compound & space group & case & method & theoretical band gap [eV] \\
\hline
Zr$_2$Se & P6$_3$/mmc, #194 & - & DFT-PBEsol & 0.0 \\
Rb$_4$HClBr$_2$ & P2/m, #10 & - & N12-SX & 4.5 \\
SrMgLaIn & P4mm, #99 & - & optB88-vdW & 0.0 \\
Sn7Ge6Pb2Si & Pm & - & DFT (LDA) & 0.0 \\
BaLa$_2$Co & R3m, #160 & - & DFT-r2SCAN & 0.0 \\
WRu$_2$Ag & Cmcm, #63 & at the lattice parameters of WRu$_2$Ir & r2SCAN+SOC & 0.0 \\
Hg2InAlCl4 & Cm & - & HISS & 1.1 \\
CoPdNi$_4$ & P3m1, #156 & -1.2% uniaxial strain parallel to [11-20] & DFT-PBEsol & 0.0 \\